Simulation summary

According to PET-OMat-S (machine-learned potential), alpha-wolfram (under uniaxial strain of -0.5% in the [111] direction) has an E_strained − E_unstrained of 0.439 meV/atom and a uniaxial stress (+ tensile, − compressive) of -1.792 GPa.